Computed values

compound & case & functional & remark & +3/+1 trap level above the valence band edge of amorphous In$_{2}$O$_{3}$ [eV] \\
\hline
Ti on In's site near the interface of amorphous HfO2 on amorphous In2O3 & 3.0 Å into the amorphous In2O3 from interface 1 & TASK & one site in one model; the glass itself may hold the carrier; the same calculation in HSE06 missed its lab check & 0.53 \\